Crystal; Space group; System; Functional; Remark; eQV_zz/h at the ⁷⁵As nucleus [MHz]; η
zinc-blende GaAs; F-43m; Ga on As's site next to a vacancy of As, charge +2, spin 1/2, about Cs symmetry, nucleus: As with 4 Ga at 2.43 to 2.46 Å, 4.02 Å from the atom with the most spin, mean of 2 alike; HSE06; "probably depends on the cell's size; rough, as it's sensitive to the k-mesh"; -9.68; 0.32